Simulation summary

Formula & Functional & Remark & Result \\
\hline
YScO3/PbTiO3 on PbTiO3(001) & a dielectric-dependent hybrid + SOC & - & hole barrier from the first layer into the second -1.116 eV; calculated first layer's gap 6.743 eV; calculated second layer's gap 2.467 eV \\
MoB2(01−12) (rhombohedral MoB2 type)/Pb(001) interface & r2SCAN+rVV10 & - & work of separation 1.93 J/m²; work of adhesion (at most twice the metal's surface energy) 0.93 J/m²; contact angle 0 degrees; spacing 2.03 Å \\
tetragonal AgLaOS(001)/monoclinic As2Te3(100) interface & r2SCAN+rVV10 with HSE06 band edges & - & valence offset (film less substrate) 0.17 eV; conduction offset (film less substrate) 1.90 eV \\
cubic Rh(111) on SiO2(101) [P41212] & r2SCAN+rVV10 with HSE06 band edges & this method failed a lab check: a barrier's change between two metals on one substrate & electron barrier 3.63 eV; hole barrier 3.92 eV \\
Cc Cu2SiS3(010) on R-3m SrZrN2(10-14) & r2SCAN+rVV10 & - & work of separation 1.18 J/m²; shortest distance across 1.70 Å; interface dipole 2.22 eV \\
tetragonal BiOI(001)/cubic ZnSe(100) interface & r2SCAN+rVV10 with HSE06 band edges & - & valence offset (film less substrate) -1.69 eV \\
P63/mcm Zr5Si3(10-10) on Fm-3m NaBr(100) & r2SCAN+rVV10 & this method failed a lab check: work of separation & work of separation 0.63 J/m² \\
cubic CuAu3(111)/GaSe(0001) [P-6m2] interface & r2SCAN+rVV10 & - & shortest distance across 2.77 Å; interface dipole 0.90 eV \\